Simulation summary

## NdLaNa2O4 (I-4m2, #119)
PBEsol results
mean atomic volume: 15.5 Å^3/atom

## ZnMgGe2O6 (R3, #146)
rigid-ion Morse (force field) results
bulk elastic modulus: 189 GPa

## TiZrHfSiO8 (I-4m2, #119), +2% biaxial strain in the (110) plane, other dimensions held
PBE results
hole conductivity effective mass (directional harmonic mean): 4.129 m₀
strain energy: 12.53 meV atom⁻¹
mean in-plane stress (negative in compression): 8.607 GPa

## NaFeO2 (sodium ferrite) (C2/m, #12), +2.4% biaxial strain in the (100) plane
PW91+U results
largest single-site spin moment (m_max): 4.183 Bohr magnetons
observed: unstrained NaFeO2 (β, Pna21): ordered moment = 4.2 μB (for Fe, 290 K)

## Hg2SSe (Pmc21)
PET-OMat-S+D3(BJ) (machine-learned potential) results
mean atomic volume: 27.7 Å^3/atom

## ZnMgSe2 (P3m1, #156), -1% uniaxial strain along [1-100]
HSE06+SOC results
calculated E_gap: 2.49 eV

## TiRu3O8 (C2/m), -3% uniaxial strain along [001]
optB88-vdW results
N(E) within ~0.4 eV of E_F: 0.709 states/eV per atom
strain energy: 2.200 meV atom⁻¹
uniaxial stress σ (positive in tension): -2.106 GPa

## Pt2Pd2Fe3Mn (P4mm, #99), -3.6% uniaxial strain along [001]
r2SCAN results
calculated E_gap: 0.00 eV